Computed values

When ordered In0.5Ga0.5Sb(11-20) surface [P3m1] (6.8 Å thick film) is calculated with PBEsol+D3, the surface energy per unit area is 0.59 J m-2.
We ran DFT-LDA on Fe2Si(001) surface [I4/mmm] (17.6 Å thick film) (remark: doubtful: it includes the strain energy of another functional's geometry) and found that its surface energy per unit area is 3.73 J m-2.